Simulation summary

HSE06 gives the point defect S$_{O}$ in MgO (charge +3, spin 1/2, about C1 symmetry, nucleus: O with 6 Mg at 2.09 to 2.18 Å, 3.14 Å from the atom with the most spin) (remark: this charge is never the stable one) an isotropic ¹⁷O hyperfine coupling a of -1.15 MHz, an axial ¹⁷O hyperfine coupling b (A∥ = a + 2b) of -3.12 MHz, a quadrupole coupling eQVzz/h of ¹⁷O of 1.00 MHz, a field-gradient asymmetry η of 0.76, a net spin on the atom (in its Voronoi cell) of 0.017 electrons and a net p spin on the atom (in its PAW sphere) of 0.015 electrons.
r²SCAN on HSE06 geometries predicts that the point defect Ag$_{i}$ in alpha-Al$_2$O$_3$ (charge +2, spin 1/2, about Ci symmetry, nucleus: O with 4 Al at 1.85 to 1.98 Å, 4.63 Å from the atom with the most spin, mean of 2 alike) (remark: in a test radical the isotropic part was over 25% off the all-electron value) has an isotropic ¹⁷O hyperfine coupling a of -2.81 MHz and an axial ¹⁷O hyperfine coupling b (A∥ = a + 2b) of -1.42 MHz.
HSE06 predicts that W on Hf's site next to interstitial H in monoclinic HfO2 (P21/c) (charge +1, spin 1, about C1 symmetry, nucleus: O with 1 H at 0.98 Å, 1 W at 2.15 Å and 2 Hf at 2.20 to 2.25 Å, 2.15 Å from the atom with the most spin) has an isotropic ¹⁷O hyperfine coupling a of 3.91 MHz, an axial ¹⁷O hyperfine coupling b (A∥ = a + 2b) of 0.98 MHz, a quadrupole coupling eQVzz/h of ¹⁷O of -5.96 MHz, a field-gradient asymmetry η of 0.61, a net spin on the atom (in its Voronoi cell) of 0.042 electrons and a net s spin on the atom (in its PAW sphere) of -0.001 electrons.
DD-PBE0 on HSE06 geometries predicts that the C$_{O}$–Y$_{Zr}$ pair in ordered Hf$_{0.5}$Zr$_{0.5}$O$_2$ (Pc) (polar orthorhombic phase, Hf and Zr in alternate (001) planes, charge +2, spin 1/2, on the O site with 2 Hf and 2 Zr at a mean 2.19 Å, about C1 symmetry, nucleus: O with 1 C at 1.39 Å, 2 Zr at 2.19 to 2.36 Å and 1 Hf at 2.27 Å, 1.39 Å from the atom with the most spin) has an isotropic ¹⁷O hyperfine coupling a of -9.01 MHz, an axial ¹⁷O hyperfine coupling b (A∥ = a + 2b) of -13.8 MHz, a quadrupole coupling eQVzz/h of ¹⁷O of -6.73 MHz and a net spin on the atom (in its Voronoi cell) of 0.084 electrons.
PBEsol on HSE06 geometries gives Se on O's site in bixbyite In2O3 (Ia-3) (charge +1, spin 1/2, about C1 symmetry, nucleus: O with 4 In at 2.17 to 2.26 Å, 3.31 Å from the atom with the most spin) (remark: this charge is never the stable one) an isotropic ¹⁷O hyperfine coupling a of -14.6 MHz, an axial ¹⁷O hyperfine coupling b (A∥ = a + 2b) of -6.55 MHz, a quadrupole coupling eQVzz/h of ¹⁷O of 2.14 MHz and a net spin on the atom (in its Voronoi cell) of 0.043 electrons.
r²SCAN on HSE06 geometries gives Re on Ga's site in InGaZnO4 (P2/m) (Ga and Zn ordered in rows, charge +1, spin 3/2, about C1 symmetry, nucleus: O with 1 Ga at 1.87 Å, 1 Re at 1.99 Å and 1 Zn at 2.08 Å, 1.99 Å from the atom with the most spin) (remark: in a test radical the isotropic part was over 25% off the all-electron value) an isotropic ¹⁷O hyperfine coupling a of -30.4 MHz and an axial ¹⁷O hyperfine coupling b (A∥ = a + 2b) of 3.91 MHz.
HSE06 predicts that the Be$_{Ga}$–Hf$_{Ga}$ pair in β-Ga$_2$O$_3$ (C2/m) (charge +1, spin 1/2, on the Ga site with 4 O at a mean 1.84 Å and the Ga site with 6 O at a mean 2.00 Å, about C1 symmetry, nucleus: O with 1 Be at 1.60 Å and 2 Ga at 1.83 to 1.94 Å, 2.66 Å from the atom with the most spin) has an isotropic ¹⁷O hyperfine coupling a of -3.26 MHz, an axial ¹⁷O hyperfine coupling b (A∥ = a + 2b) of -4.39 MHz, a quadrupole coupling eQVzz/h of ¹⁷O of 5.56 MHz, a field-gradient asymmetry η of 0.43, a net spin on the atom (in its Voronoi cell) of 0.023 electrons and a net s spin on the atom (in its PAW sphere) of 0.001 electrons.
r²SCAN on HSE06 geometries gives the point defect Pb$_{Zr}$ in monoclinic O$_2$Zr (P2$_1$/c) (charge -1, spin 1/2, about C1 symmetry, nucleus: O with 3 Zr at 2.13 to 2.21 Å and 1 Pb at 2.31 Å, 2.31 Å from the atom with the most spin) (remark: this charge is never the stable one; in a test radical the isotropic part was over 25% off the all-electron value) an isotropic ¹⁷O hyperfine coupling a of -70.7 MHz and an axial ¹⁷O hyperfine coupling b (A∥ = a + 2b) of -16.5 MHz.
DD-PBE0 on HSE06 geometries predicts that the point defect Sb$_{Y}$ in cubic O$_3$Y$_2$ (charge +1, spin 1/2, on the Y site with 6 O at a mean 2.28 Å, about C3 symmetry, nucleus: O with 1 Sb at 2.12 Å and 3 Y at 2.32 to 2.40 Å, 2.12 Å from the atom with the most spin, mean of 3 alike) (remark: this charge is never the stable one) has an isotropic ¹⁷O hyperfine coupling a of -53.0 MHz, an axial ¹⁷O hyperfine coupling b (A∥ = a + 2b) of -12.8 MHz, a quadrupole coupling eQVzz/h of ¹⁷O of -4.52 MHz and a net spin on the atom (in its Voronoi cell) of 0.082 electrons.
r²SCAN on HSE06 geometries predicts that the point defect Os$_{Ge}$ in rutile GeO$_2$ (charge +1, spin 3/2, about D2h symmetry, nucleus: O with 3 Ge at 1.88 to 1.90 Å, 3.92 Å from the atom with the most spin, mean of 8 alike) (remark: the ground state is unsure; in a test radical the isotropic part was over 25% off the all-electron value) has an isotropic ¹⁷O hyperfine coupling a of -0.84 MHz and an axial ¹⁷O hyperfine coupling b (A∥ = a + 2b) of -0.38 MHz.
r²SCAN on HSE06 geometries gives the Nb$_{Sn}$–Zn$_{Sn}$ pair in rutile O$_2$Sn (P4$_2$/mnm) (charge +1, spin 1, about C1 symmetry, nucleus: O with 2 Sn at 2.15 to 2.17 Å and 1 Zn at 2.32 Å, with the most spin) (remark: in a test radical the isotropic part was over 25% off the all-electron value) an isotropic ¹⁷O hyperfine coupling a of -49.5 MHz and an axial ¹⁷O hyperfine coupling b (A∥ = a + 2b) of -61.8 MHz.
DD-PBE0 on HSE06 geometries gives a Tc dopant on a Zn site in wurtzite ZnO (P63mc) (charge +1, spin 2, about Cs symmetry, nucleus: O with 3 Zn at 1.95 to 2.03 Å and 1 Tc at 2.05 Å, 2.05 Å from the atom with the most spin, mean of 2 alike) an isotropic ¹⁷O hyperfine coupling a of -8.51 MHz, an axial ¹⁷O hyperfine coupling b (A∥ = a + 2b) of 1.18 MHz, a quadrupole coupling eQVzz/h of ¹⁷O of 0.91 MHz and a net spin on the atom (in its Voronoi cell) of 0.154 electrons.
DD-PBE0 on HSE06 geometries predicts that the point defect Bi$_{La}$ in hexagonal La$_2$O$_3$ (P-3m1) (charge +1, spin 1/2, about C3v symmetry, nucleus: O with 1 Bi at 2.14 Å and 3 La at 2.42 to 2.43 Å, 2.75 Å from the atom with the most spin) (remark: this charge is never the stable one) has an isotropic ¹⁷O hyperfine coupling a of 5.03 MHz, an axial ¹⁷O hyperfine coupling b (A∥ = a + 2b) of -0.95 MHz, a quadrupole coupling eQVzz/h of ¹⁷O of -3.82 MHz and a net spin on the atom (in its Voronoi cell) of 0.000 electrons.
HSE06 gives S on O's site next to a vacancy of Si in α-quartz SiO2 (P3221) (charge +1, spin 1/2, about C1 symmetry, nucleus: O with 1 Si at 1.59 Å, 2.07 Å from the atom with the most spin) (remark: this charge is never the stable one) an isotropic ¹⁷O hyperfine coupling a of -109 MHz, an axial ¹⁷O hyperfine coupling b (A∥ = a + 2b) of -48.2 MHz, a net spin on the atom (in its Voronoi cell) of 0.290 electrons, a net s spin on the atom (in its PAW sphere) of 0.014 electrons and a net p spin on the atom (in its PAW sphere) of 0.242 electrons.
DD-PBE0 on HSE06 geometries gives the point defect Cu$_{Hf}$ in hafnon (HfO$_4$Si) (charge -1, spin 1, about C2v symmetry, nucleus: O with 1 Si at 1.62 Å, 1 Cu at 2.18 Å and 1 Hf at 2.19 Å, 2.18 Å from the atom with the most spin, mean of 2 alike) an isotropic ¹⁷O hyperfine coupling a of -24.6 MHz, an axial ¹⁷O hyperfine coupling b (A∥ = a + 2b) of -5.35 MHz, a quadrupole coupling eQVzz/h of ¹⁷O of 3.72 MHz and a net spin on the atom (in its Voronoi cell) of 0.059 electrons.
r²SCAN on HSE06 geometries predicts that the Y$_{Zr}$–V$_{O}$ pair in zircon (O$_4$SiZr) (charge 0, spin 1/2, about Cs symmetry, nucleus: O with 1 Si at 1.61 Å and 2 Zr at 2.15 to 2.30 Å, 1.61 Å from the atom with the most spin, mean of 2 alike) (remark: this charge is never the stable one; in a test radical the isotropic part was over 25% off the all-electron value) has an isotropic ¹⁷O hyperfine coupling a of -33.6 MHz and an axial ¹⁷O hyperfine coupling b (A∥ = a + 2b) of -9.88 MHz.
DD-PBE0 on HSE06 geometries predicts that the point defect Ni$_{Ti}$ in rutile O$_2$Ti (charge +2, spin 1, about Cs symmetry, nucleus: O with 1 Ni at 1.87 Å and 2 Ti at 1.92 to 2.09 Å, 2.62 Å from the atom with the most spin) (remark: a lower, rearranged state exists; the ground state is unsure) has an isotropic ¹⁷O hyperfine coupling a of -4.46 MHz, an axial ¹⁷O hyperfine coupling b (A∥ = a + 2b) of -1.94 MHz, a quadrupole coupling eQVzz/h of ¹⁷O of -7.55 MHz and a net spin on the atom (in its Voronoi cell) of 0.042 electrons.